formula & symmetry & case & theory & remark & result \\
\hline
TaWSe3Te & P3m1, #156 & neutral tellurium-on-tungsten antisite defect (Te(W)) (next to 6 Se), vs. pure elements, 36 atoms/cell & r2SCAN+rVV10 & doubtful: the cells may differ in a second way, such as a distortion that only some of them made, so their differences needn't come from the stated change & defect formation energy 3.80 eV \\
Hf2Ti2BiSb & I4mm & In substituting for Sb, 1 in 5 & PET-OMat-S (machine-learned potential) & - & substitution energy 1.09 eV \\
TaO2 & I41/a & (110) surface, 6.8 Å film & SG4 & - & E_vac − E_VBM 4.19 eV \\
LaRh2CoB & P4/mmm, #123 & neutral vacancy on the rhodium sublattice (V(Rh)), vs. pure elements, 30 atoms/cell & MACE-MPA-0 (machine-learned potential) & - & defect formation energy 1.01 eV \\